DFT results

Calculations on IrSi (Pnma) (0.2 at% Si above stoichiometry) with RPBE + transition-state theory with r2SCAN vibrations (remark: the same calculation in r2SCAN missed its lab check on diffusion in compounds; the perfect crystal would probably distort at 0 K; a lower path may exist; the crystal distorts easily, so it may depend on the cell; may not be converged with the cell's size) yield an activation energy for net-transport (non-tracer) diffusion of Ir along the c axis at 300 °C of 2.87 eV, a log10 of the mass-transport (non-tracer) diffusion coefficient of Ir along the c axis in cm²/s at 100 °C of -43.4, a log10 of the mass-transport (non-tracer) diffusion coefficient of Ir along the c axis in cm²/s at 300 °C of -29.8 and a log10 of the mass-transport (non-tracer) diffusion coefficient of Ir along the c axis in cm²/s at 400 °C of -26.1.